Computed values

## PbCd3Se2S2 in Cm
hybrid DFT (HSE06) results
mean atomic volume: 28.4 Å³ per atom

## Hf3PtS4Te4 in P2/m, sheet, 1 layer
r2SCAN+D3(BJ) results
work function φ: 4.97 eV

## Ba4SrInGa5 in P-6m2, silicon atom occupying a gallium lattice site (SiGa) (3-fold site), 1 in 20
SG4 results
density of electronic states g(E) within roughly 0.4 eV on either side of the Fermi level: 0.594 states/eV per atom

## HfWSi2C4 in P3m1
DFT (r2SCAN) results
mean atomic volume: 12.3 Å³ per atom

## Ba3CaLa2Nb2O12 in Pm
revM11 results
theoretical band-gap energy: 10.58 eV

## tetragonal YSi2, silver atom occupying an yttrium lattice site (AgY), 10% Ag
MS0 results
density of electronic states g(E) within roughly 0.4 eV on either side of the Fermi level: 0.418 states/eV per atom

## SrZrN2 in Imma
DFT (PBEsol) results
density of electronic states g(E) within roughly 0.4 eV on either side of the Fermi level: 0.222 states/eV per atom

## NiSbTe in P213, (001) surface, 6.3 Å film
DFT (r2SCAN) results
work function φ: 4.63 eV

## SnGe12Si in R3m, neutral antisite tin on the germanium sublattice (SnGe) (site 1 of 12), 42-atom cell, from the pure elements
DFT-LDA results
remark: doubtful: it includes the strain energy of another functional's geometry
E_form: 0.36 eV

## CsYSnCl6 in P312
DFT (PBEsol) results
theoretical band-gap energy: 3.86 eV

## VRhSb(110) surface in F-43m, 6.4 Å film
PBEsol+DMFT results
maximum long-time d-shell magnetic moment in the paramagnetic phase: 1.920 μ_B
maximum instantaneous local moment of a d shell: 2.582 μ_B
quasiparticle mass renormalisation: 3.063

## CaScTiPt2(100) surface in I-4m2, 13.1 Å film
DFT-LDA results
work function φ: 3.65 eV

## Hf3Ge2 in P4/mbm, palladium atom occupying a germanium lattice site (PdGe), 1 in 12
PET-OMat-S (machine-learned potential) results
substitution energy E_sub: 0.86 eV

## NiCu5(100) surface in C2/m, 3.8 Å film
DFT-LDA results
density of electronic states g(E) within roughly 0.2 eV on either side of the Fermi level: 0.503 states/eV per atom

## YCuSi in P63/mmc
hybrid DFT (HSE06) results
remark: doubtful: it includes the strain energy of another functional's geometry
formation energy from the elements: -0.75 eV/atom

## Hg2Zn5S6Se in P1, neutral mercury-site vacancy (VHg) (next to 4 S), 28-atom cell, from the pure elements
DFT-LDA results
remark: doubtful: it includes the strain energy of another functional's geometry
E_form: 2.78 eV